{"compound": "InGa3Al3P7", "space_group": "Cm", "method": "rSCAN", "directional harmonic mean hole mass ⟨1/m_h*⟩⁻¹ [m₀]": 0.316}
{"compound": "CdI₂ (cadmium(II) iodide)", "system": "nanosheet", "method": "rSCAN", "remark": "doubtful", "directional harmonic mean hole mass ⟨1/m_h*⟩⁻¹ [m₀]": 0.652}
{"compound": "TlGaS₂ (thallium gallium sulfide)", "space_group": "P6̄m2", "method": "PBE+D3(BJ)", "remark": "doubtful", "directional harmonic mean hole mass ⟨1/m_h*⟩⁻¹ [m₀]": 0.238}
{"compound": "AsIn₃O₆", "space_group": "R3", "method": "GGA-PBEsol", "directional harmonic mean hole mass ⟨1/m_h*⟩⁻¹ [m₀]": 2.468}
{"compound": "TaNbSe₂S₂I₄", "system": "nanosheet, +1.5% uniaxial strain in its plane, at right angles to a shortest lattice vector", "method": "GGA-PBE", "remark": "doubtful", "directional harmonic mean hole mass ⟨1/m_h*⟩⁻¹ [m₀]": 1.466}
{"compound": "ordered Sn₁.₅Si₁.₅N₄", "space_group": "Pm", "system": "-1.2% biaxial strain in the (010) plane", "method": "revTPSS", "remark": "doubtful", "directional harmonic mean hole mass ⟨1/m_h*⟩⁻¹ [m₀]": 2.359}
{"compound": "RbKAu₆S₄", "space_group": "Cm", "system": "-0.75% uniaxial strain along [001]", "method": "GGA-PBE", "directional harmonic mean hole mass ⟨1/m_h*⟩⁻¹ [m₀]": 1.505, "strain energy per atom [meV atom⁻¹]": 0.037, "longitudinal stress in uniaxial tension (+) or compression (−) [GPa]": -0.051}
{"compound": "TlGaTeSe", "space_group": "P4/mbm", "method": "r²SCAN", "remark": "doubtful", "directional harmonic mean hole mass ⟨1/m_h*⟩⁻¹ [m₀]": 0.623}
{"compound": "Ga3PAs2", "space_group": "P63mc", "system": "+0.8% biaxial strain in the (10-10) plane", "method": "GGA-PBEsol", "directional harmonic mean hole mass ⟨1/m_h*⟩⁻¹ [m₀]": 0.119, "strain energy per atom [meV atom⁻¹]": 1.139, "half-trace of the in-plane stress tensor (compression negative) [GPa]": 1.250}
{"compound": "ScAl3O6", "space_group": "Cm", "system": "+1.2% biaxial strain in the (100) plane", "method": "r²SCAN", "directional harmonic mean hole mass ⟨1/m_h*⟩⁻¹ [m₀]": 3.748, "strain energy per atom [meV atom⁻¹]": 2.779, "half-trace of the in-plane stress tensor (compression negative) [GPa]": 3.816}
{"compound": "cuprite (copper(I) oxide)", "system": "-1.2% biaxial strain in the (001) plane", "method": "PBEsol+D3(BJ)", "directional harmonic mean hole mass ⟨1/m_h*⟩⁻¹ [m₀]": 0.324, "strain energy per atom [meV atom⁻¹]": 0.171, "half-trace of the in-plane stress tensor (compression negative) [GPa]": -0.191, "expt.": "unstrained Cu2O (Pn-3m): hole mass = 0.58 m_e (cyclotron resonance)"}
{"compound": "W₃MoS₄Se₄", "space_group": "P3m1", "system": "-2% biaxial strain in the (0001) plane", "method": "GLLB-SC", "remark": "doubtful", "directional harmonic mean hole mass ⟨1/m_h*⟩⁻¹ [m₀]": 0.924}
{"compound": "HfTi3O8", "space_group": "Cmmm", "system": "+1.5% biaxial strain in the (010) plane", "method": "GGA-PBE", "directional harmonic mean hole mass ⟨1/m_h*⟩⁻¹ [m₀]": 2.514, "strain energy per atom [meV atom⁻¹]": 8.724, "half-trace of the in-plane stress tensor (compression negative) [GPa]": 8.076}
{"compound": "SrCeO₃ (strontium cerate)", "space_group": "P3m1", "system": "-1% biaxial strain in the (0001) plane", "method": "GGA-PBEsol", "remark": "doubtful", "directional harmonic mean hole mass ⟨1/m_h*⟩⁻¹ [m₀]": 3.491}
{"compound": "Al3GaP4", "space_group": "P-43m", "method": "r²SCAN+D4", "directional harmonic mean hole mass ⟨1/m_h*⟩⁻¹ [m₀]": 0.327}
{"compound": "InGa₂Al₃P₆", "space_group": "Cm", "system": "+1.6% uniaxial strain along [001]", "method": "GGA-PBEsol", "directional harmonic mean hole mass ⟨1/m_h*⟩⁻¹ [m₀]": 0.274, "strain energy per atom [meV atom⁻¹]": 1.369, "longitudinal stress in uniaxial tension (+) or compression (−) [GPa]": 1.356}